Compound & System & Functional & d_H-Ge (new bond, final state) [Å] \\
\hline
Ge(001) surface with a 2×1 surface unit cell and Cl termination & reaction H2(g) + Cl* → H* + HCl(g) (exchange with a surface group; the two bonds swap partners) at a surface Ge atom, 2.56 nm² simulation cell & r2SCAN+rVV10 & 1.53 \\